We ran r²SCAN+rVV10 on hexagonal IrTeBr (P63mc) and found that its formation energy per atom is -0.3 eV per atom.
We ran PBE on cubic ScSi3 (Pm-3m) and found that its formation energy per atom is -0.2 eV per atom.
When orthorhombic Lu2Mn3Se6 (C222) is calculated with r²SCAN+rVV10, the formation energy per atom is -1.4 eV per atom.
When rhombohedral La2CuCoO6 (R-3) is calculated with r2SCAN, the formation energy per atom is -2.4 eV per atom.